DFT results

beta-trisilicon tetranitride [P63/m], pair made of a C dopant on a N site and a B dopant on a Si site, charge +1, spin 1/2, on the N site with 3 Si at a mean 1.73 Å, about C1 symmetry, nucleus: C with 1 N at 1.54 Å and 2 Si at 1.88 Å, part of the defect and with the most spin by r2SCAN on HSE06 geometries (remark: in a test radical the isotropic part was over 25% off the all-electron value) => isotropic HFCC for ¹³C 199 MHz, dipolar part of the ¹³C hyperfine interaction, (A∥ − A_iso)/2 73.2 MHz
gas-phase ion-pair formation e⁻ + BCl3(SMe2) → BCl2(SMe2)⁺ + Cl⁻ + e⁻ by CCSD(T)//ωB97X-D3(BJ) (remark: not checked against measurements) => thermochemical threshold at 0 K 6.78 eV